Q: What does PBE give for tetragonal Sc₂MnCo (space group I4/mmm)?
A: The largest atomic moment is 2.80 μB, the magnetisation is 0.00 T, the size of the spin polarisation at Fermi level is 0.0 % and the lead of parallel spins over the best other order is -6 meV per magnetic atom.

Q: What does r2SCAN+rVV10 give for hexagonal RbCd₂Zn₂Sb₃ (space group P6₃/mmc)?
A: The density is 5.63 g/cm³, the energy above competing phases is 27 meV/atom and the cohesive energy is 2.12 eV/atom.

Q: What does PBE give for CeCrTaO6 (space group P-1)?
A: The calculated least direct gap is 0.24 eV.

Q: What does r2SCAN+rVV10 give for MnSbO4 (space group I41md)?
A: The volume is 10.9 Å³/atom.